First-principles data

Calculations on a free-standing (101) slab of tetragonal (P42/nmc) HfO2 with 5 cation layers (3.6 × 3.6 × 5.2 Å cell setting, -1.5% equibiaxial strain, adsorbate-free) with r2SCAN+rVV10 (remark: this method missed its lab check) yield an interlayer relaxation between cation layers 1 and 2 relative to the bulk (numbered from the surface, averaged over both faces) of -3.0 % and an interlayer relaxation between cation layers 2 and 3 relative to the bulk (numbered from the surface, averaged over both faces) of -1.1 %.
With PBE0-D3(BJ), we obtain for the gas-phase reaction Mg(acac)2(NCMe) → Mg(acac)2 + MeCN (NCMe: acetonitrile, acac: acetylacetonato) (remark: not checked against measurements) a bond dissociation enthalpy, ΔH_298 of 26.1 kJ mol⁻¹ and a reaction entropy at 298 K and 1 bar of 113 J/(mol K).
Calculations on O in place of one Si atom 2.7 Å below the Si-terminated hexagonal MoSi2(10-11) surface (off-site relaxation of O) with r2SCAN+rVV10 on rescaled rev-vdW-DF2 geometries (remark: the same calculation in rev-vdW-DF2 missed its lab check on pure metals; metastable, as the impurity lies lower away from the site) yield a substitution energy ΔE_sub (O reservoir: H2O gas minus H2, Si reservoir: solid Si) of 2.14 eV and a segregation energy relative to the equivalent site 4.5 Å below the surface (negative if this site is favored) of -0.97 eV.
Calculations on Pca2₁ HfO2 with 12.5% Ta on cation sites and 6.25% N on anion sites (σ = 0, single SQS configuration, Hf28Ta4O60N4) with r2SCAN+rVV10 yield a mean Ta charge state from Bader partitioning, positive for electron loss of 2.93 e, a mean Hf charge state from Bader partitioning, positive for electron loss of 2.72 e, a mean O charge state from Bader partitioning, positive for electron loss of -1.35 e and a mean N charge state from Bader partitioning, positive for electron loss of -1.64 e.
With rev-vdW-DF2, we obtain for decomposition of adsorbed MoO(CH3) to adsorbed MoO and adsorbed CH3 on the Mo(110) surface (remark: this method puts whole depositions too far uphill) an energy of reaction with all species adsorbed separately of 0.05 eV.
With BEEF-vdW on rescaled rev-vdW-DF2 geometries, we obtain for a single Ti-for-Ni substitution (site depth 4.4 Å) in Ni-terminated δ-Ni2Si(100) (axes chosen so that b < a < c) (remark: the same calculation in rev-vdW-DF2 missed its lab check on pure metals; the clean slab may be magnetic) a Ti_Ni defect formation energy (μ_Ti from solid Ti, μ_Ni from ferromagnetic bulk Ni) of 0.15 eV.
Calculations on the reaction Ti(CH3)2Cp2* → Ti(CH3)Cp2* + CH3* on Si-terminated C49-TiSi2(021) (axes a < c < b) with rev-vdW-DF2 (remark: this method puts whole depositions too far uphill) yield an energy of reaction with all species adsorbed separately of -0.61 eV.
With harmonic transition-state theory on rev-vdW-DF2, we obtain for the reaction AlCpI* → AlI* + (Cp)* on Al-terminated Al3Ta(110) (remark: this method missed its lab check on barriers; the surface itself rearranges) a base-10 logarithm of the per-site reverse rate constant in s⁻¹ at 300 °C and unit coverages of 10.3.
With DFT (r2SCAN), we obtain for interstitial N at the coincidence interface of tetragonal MoSi2(110) with N-terminated WC-type TaN(0001) (lowest-energy interstitial position, area per solute 0.71 nm², commensurate at 4:9 surface cells, twist angle of 0.1°, in-plane strains of 2.8% and 2.5% in TaN) (remark: not checked against measurements; an idealized interface, with no sites tried inside the TaN) a segregation energy, E_seg, with the solute at an interstitial site in bulk MoSi2 as reference (negative for attraction) of -3.67 eV.
With HSE06 on r2SCAN+rVV10 geometries, we obtain for ZnO, layered hexagonal, buckling suppressed by constraint, Ti dopant on 2.08% and compensating V_cation on 2.08% of cation sites (σ = 0, single SQS configuration, Zn46TiO48) (remark: this method missed its lab check) a calculated bandgap energy (counting any defect levels) of 2.56 eV.
With a collision-limit estimate on ωB97M(2)//PBE0-D3(BJ), we obtain for the gas-phase reaction ZnMe2(NHMe2) → ZnMe2 + HNMe2 (remark: not checked against measurements; at the collision or kT/h limit) a maximum possible log10 k∞ at 300 °C, k∞ in s⁻¹ of 13.1.
With DFT (r2SCAN), we obtain for a Ga atom (bonded to 5 O at 1.85 to 2.15 Å) in amorphous InGaZnO4 with a low mass density of 4.75 g cm⁻³ (undefected host, quenched structure no. 8) (remark: such values missed their lab check; a learned potential made the glass) a gallium-71 quadrupolar coupling C_Q of -24.0 MHz and an asymmetry parameter η of the electric field gradient tensor of 0.18.
Calculations on a C atom (in CH3; bonded to 3 H, and to Si of the surface) of reacted AlMe2(OiPr) (split into C4H10AlO (on Co and Si) and CH3 (on Si)) on bare CoSi2(111), ending in a Si-Co-Si trilayer (coverage 0.91 per nm²) with RPBE ΔSCF on r2SCAN+rVV10 geometries (remark: its lab check passed, but had no case like this; other products may be lower) yield a C 1s binding energy (referenced to the Fermi level, calibrated to one measured line) of 283.49 eV.
With rev-vdW-DF2, we obtain for dissociation of adsorbed AlH2I into AlH2* and I* on Al-terminated Al3Ti(110) (remark: this method missed its lab check) an ETS − EIS, with the adsorbed reactant as initial state of 0.20 eV and an apparent activation barrier, referenced to the gas-phase reactant of -1.86 eV.
With r2SCAN+rVV10, we obtain for the reaction Si-C + HBr → Si-Br + H-C of one molecule with one Si-C bond in amorphous SiBCN with 8% H (modelled as Si28B24N54C8H10) (at one 1.89 Å bond picked for a low transition state and as typical, with the attacked Si bonded to 2 N and 2 C, and the leaving C to 1 B and 3 Si at angles of 81°, 103° and 115° to the bond, in the product) (remark: the glass is a bond-switching model; other bonds change too; the molecule splits at another bond first) a net atomic charge on the attacked Si (Bader) of 2.84 e, a net Bader charge on the departing C of -2.02 e, a Bader charge on the Br atom of the molecule of -0.68 e and a partial charge (Bader) on the transferred H of -0.06 e.
With r2SCAN+rVV10, we obtain for a free-standing (101) film of 3 cation layers cut from tetragonal (P42/nmc) Hf0.5Zr0.5O2 (indexed on a 3.6 × 3.6 × 5.2 Å cell, Hf and Zr in alternate planes, with 4 × (O replaced by 2 F) on each face per 45 Å² cell) (remark: not checked against measurements; the film left that phase as it relaxed, and what it became depends on the search; the phase may yet survive in DFT) an average M–O_3c bond length at the lower-vacuum-level surface of 2.09 Å, an average Bader charge of 3-fold cation-coordinated oxygen at the lower-vacuum-level surface of -1.30 e, an average M–O_4c bond length at the lower-vacuum-level surface of 2.25 Å and an average Bader charge of 4-fold cation-coordinated oxygen at the lower-vacuum-level surface of -1.30 e.
Calculations on CH3C(CH3)C(CH3)CH3 on the (10-15) surface of ruthenium with r2SCAN+rVV10//rev-vdW-DF2 (remark: the same calculation in rev-vdW-DF2 missed its lab check) yield an energy of adsorption (negative = exothermic) of -2.31 eV and a formation energy with CH4(g) and H2(g) as reference states of 2.74 eV.
With ωB97X-D3(BJ), we obtain for gaseous 1,3,5-C6H3F3 (name: 1,3,5-trifluorobenzene) an E_ZPE of 2.089 eV.
With a collision-limit estimate on r2SCAN-D4//PBE0-D3(BJ), we obtain for the gas-phase reaction BCl2Br → BClBr + Cl (remark: not checked against measurements) a maximum possible log10 k∞ at 200 °C, k∞ in s⁻¹ of -35.5, a maximum possible log10 k∞ at 300 °C, k∞ in s⁻¹ of -26.3 and a maximum possible log10 k∞ at 400 °C, k∞ in s⁻¹ of -19.9.
Calculations on the aqueous cleavage of the Sn-O bond of Sn(OH)3-OZn(OH)(H2O)2 (a cluster model of an oxide of In, Ga, Zn or Sn, such as IGZO or ITO) by H2O2 (keeping its O-O bond) (3 additional explicit water molecules, 1 M etchant, alternative to the lowest pathway found, incoming group binds to the metal first) with PBE0-D3(BJ)/SMD//B3LYP-D4 (remark: this method missed its lab check; the metal has fewer neighbors than in many solids, so may react far more easily than its film; the metal may hold too few waters; ωB97M-V's barriers on metals are below measured ones; forms with a further bridge, which can be much lower, were left out) yield a ΔG‡ at 25 °C (maximum rise in G from the reactants or any prior minimum) of 40.7 kJ mol⁻¹.
With B2GP-PLYP-D3(BJ)//ωB97X-D3(BJ), we obtain for the electron-induced loss of a singly charged oxygen cation from gas-phase RhO3 leaving neutral RhO2 and 2 free electrons (remark: not checked against measurements; the double hybrid and the other functionals disagree) a thermochemical onset at 0 K of 15.36 eV.
Calculations on the gas-phase reaction W(NEt2)6 → WH(NEt2)5 + EtN=CHMe with transition-state theory on ωB97M(2)//PBE0-D3(BJ) (remark: not checked against measurements) yield a log10 k∞ (s⁻¹) at 200 °C of -13.0, a log10 k∞ (s⁻¹) at 300 °C of -8.4 and a log10 k∞ (s⁻¹) at 400 °C of -5.1.
Calculations on the reaction Nb(N(CH3)2)* + H* → Nb* + HN(CH3)2* on Si-terminated NbSi2(10-12) with optB88-vdW//rev-vdW-DF2 (remark: this method puts whole depositions too far uphill; the surface itself rearranges) yield an energy of reaction with all species adsorbed separately of 0.82 eV.
With RPBE, we obtain for C at the Cu/TiN coincidence phase boundary with (111) planes facing each other and Ti-terminated TiN (areal solute density 1/0.66 nm⁻², commensurate 4:3 surface cells, θ = 30°, ε(TiN) = -2.4%, -2.4%) (remark: the same calculation in r2SCAN missed its lab check; an idealized interface, with no sites tried inside the TiN; the conductor would break within itself first) a Rice-Wang change in work of separation per solute atom, solute on the TiN fracture surface (negative if embrittling) of -0.24 eV.
Calculations on trigonal Al3Ni2 [P-3m1] with r2SCAN + defect scattering theory (remark: not checked against measurements) yield a residual resistivity increase per atomic percent of excess Ni in the dilute limit, with Ni self-interstitials accommodating the off-stoichiometry of 15.4 micro-ohm cm and a dilute-limit residual resistivity increase per at.% of excess Al, off-stoichiometry accommodated by Al antisites on the Ni sublattice of 7.17 micro-ohm cm.
With DFT (r2SCAN), we obtain for a Si vacancy near the interface of pseudomorphic Si0.75Ge0.25 on Si(001) (3.4 Å into the Si from interface 1, at a site bonded to 4 Si, Fermi level at the VBM of Si0.75Ge0.25, against Si) (remark: one site in one model; a nearby site is lower; a lower state of another sort isn't counted; not checked against measurements) a defect formation energy E_f for q = 0 of 4.02 eV.
With transition-state theory on rev-vdW-DF2//r2SCAN+rVV10, we obtain for the reaction O-H* + HfCl4 → O-HfCl3* + HCl at a full inhibitor layer of acetylacetone (enol) (bound by Hacac + OH* → C5H7O2* + H2O; 3.0 per nm²), less one molecule per cell, on hydroxylated monoclinic ZrO2(-111), with 4.5 bridging OH per nm² (1.33 nm² cell, gas at 10 Pa) (remark: not checked against measurements; a lower path may exist; from a constrained structure, not a true saddle; the reference layer relaxed to a lower form; the top may be a constrained point on the way into the layer; with estimated vibrations) an activation energy of the reaction from the adsorbed state, from the local Arrhenius slope at 250 °C of 0.71 eV, a log10 of the first-order rate constant for reaction of the adsorbed species, in s⁻¹, at 250 °C of 6.6 and a decadic logarithm of the reaction probability per incident molecule at 250 °C of 0.0.
Calculations on a chromium atom occupying a silicon lattice site (CrSi) in β-N4Si3 [P63/m] (charge +1, spin 1/2, about Cs symmetry, nucleus: Cr with 4 N at 1.77 to 1.79 Å, part of the defect and with the most spin) with DD-PBE0 on HSE06 geometries (remark: transition-metal guests' couplings missed their lab check; the orbital term is left out, and may be large) yield an A_iso(⁵³Cr) of 19.0 MHz and an anisotropic hyperfine constant b of ⁵³Cr (A∥ = a + 2b) of -21.9 MHz.
With r2SCAN+rVV10 with PBEsol's Born charges and ε∞, we obtain for the 16-formula-unit anatase TiO2 cell containing 2 Er_Ti and 1 oxygen vacancy (V_O) (lowest-energy config. found, stress = 0, SG P1, ideal anatase axes, a ≤ b, single domain, const. strain, T = 0 K) (remark: this method missed its lab check; the anatase cell is probably only metastable; functionals disagree on whether it's polar; seems to include a switch that may be irreversible; the cell is polar, so this may be a frozen ferroelectric's response) a ΔD/(ε0 ΔE) along b between E = ±1 MV/cm of 72.1, an induced polarization along b at 1 MV/cm (stiffer sense) of 4.33 μC/cm², an energy-storage density W at E = 1 MV/cm (E ∥ b, stiffer polarity) of 2.09 J/cm³, an electric-field-induced polarisation under 1 MV/cm in the more polarisable sense of the b axis of 8.26 μC/cm² and an ESD at 1 MV/cm along b (softer bias polarity) of 2.22 J/cm³.
With r2SCAN+rVV10, we obtain for the reaction N2H4(g) → NH2* + NH2* (dissociative adsorption; NH2 goes to the Ga atom and NH2 to the N atom) at two top atoms that surface each other across a trough (bare Ga and bare N) on clean GaN(10-10) surface (1.32 nm² supercell) a TS distance between the N and Ga atoms that become bonded of 1.98 Å, a d(N–N) at the TS (bond formed) of 1.99 Å, a TS bond length of the N–N bond that is cleaved of 1.96 Å and a minimum possible magnitude of the imaginary frequency at the saddle point of 420 cm-1.
With optB88-vdW//rev-vdW-DF2, we obtain for RhHCl2* dissociation to RhCl2* + H* on the RhAl(110) surface exposing both Al and Rh (remark: this method puts whole depositions too far uphill) an energy of reaction with all species adsorbed separately of -0.29 eV.
Calculations on an intermediate of the gas-phase ligand exchange TiCl4 + AlH3 → TiHCl3 + AlH2Cl (singlet, with both the old and the new bonds) with ωB97M-V//ωB97X-D3(BJ) (remark: not checked against measurements) yield an enthalpy relative to the separated reactants at 298 K of -72.0 kJ mol⁻¹.